## orthorhombic CaTiO3 (space group Pnma), Mg substituting for Ca, 1 in 8
GW (G0W0 from r2SCAN) results
calculated widest gap near the Fermi level: 4.228 eV
calculated gap between filled and empty levels: 4.228 eV
measured: undoped CaTiO3 (Pnma): band gap = 3.6 eV (approximate)

## ZrMnLi₂Se₄ (space group P2/m)
PBEsol results
remark: not the ground state
density of states within about 0.4 eV of the Fermi level: 0.257 states/eV per atom
spin polarisation near the Fermi level: 29.95 %
largest spin moment on one atom: 4.189 μB